r2SCAN predicts that the full screw dislocation in indium monophosphide (space group F-43m) (Burgers vector 1/2⟨110⟩, line along ⟨110⟩, core structure: shuffle set, in the middle of a six-membered ring, dipole array with cores 20 Å apart) (remark: not checked against measurements) has a dislocation core energy per unit length (core radius r_c = b) of 0.371 eV/Å, a total dislocation energy per unit length, core plus elastic of 0.677 eV/Å, an elastic energy prefactor Kb²/(4π) of the dislocation line of 0.277 eV/Å and an excess volume per unit length, ΔV/L of 0.3 Å³/Å.